DFT results

| Formula | Symmetry | Method | Minimum optical phonon frequency ω_min at the Γ point (imaginary modes negative) [cm-1] |
|---|---|---|---|
| MgScIn6 | P4/mmm | PET-OMat-S (machine-learned potential) | 50.68 |